r2SCAN predicts that the (001) facet of shirokshinite (K<sub>0.5</sub>Na<sub>0.5</sub>MgSi<sub>2</sub>O<sub>5</sub>F) has a valence band maximum below the vacuum level of 6.11 eV.